## [Cu(C$_{6}$H$_{4}$N$_{3}$)(H$_{2}$O)$_{4}$]⁺(aq), square pyramidal, doublet, ligand bound by 1 ring N; ligand, in any protonation state: benzotriazole
ωB97M-V/SMD//B3LYP-D4 with no outer waters results
WBI between Cu and the donor N atom in the ligand ring: 0.29
smallest Cu–O(water) Wiberg bond index (WBI): 0.07
Cu–H₂O Wiberg bond order (highest value): 0.18

## aqueous [Cu(C3H4N2)(H2O)3]⁺, roughly seesaw, singlet, ligand bound by 1 ring N, protonated at ring N; ligand, in any protonation state: pyrazole
ωB97M-V/SMD//B3LYP-D4 with no outer waters results
WBI between Cu and the donor N atom in the ligand ring: 0.26
smallest Cu–O(water) Wiberg bond index (WBI): 0.04
Cu–H₂O Wiberg bond order (highest value): 0.15

## [Cu(C$_{3}$H$_{3}$NS)(H$_{2}$O)$_{5}$]2+ (solvent: water), octahedral, doublet, ligand bound by 1 ring N; ligand, in any protonation state: thiazole
ωB97M-V/SMD//B3LYP-D4 with no outer waters results
WBI between Cu and the donor N atom in the ligand ring: 0.26
smallest Cu–O(water) Wiberg bond index (WBI): 0.07
Cu–H₂O Wiberg bond order (highest value): 0.17

## [Cu(C$_{3}$H$_{4}$N$_{2}$)(H$_{2}$O)$_{5}$]2+ (solvent: water), octahedral, doublet, ligand bound by 1 ring N, protonated at ring N; ligand, in any protonation state: pyrazole
ωB97M-V/SMD//B3LYP-D4 with no outer waters results
WBI between Cu and the donor N atom in the ligand ring: 0.27
smallest Cu–O(water) Wiberg bond index (WBI): 0.06
Cu–H₂O Wiberg bond order (highest value): 0.18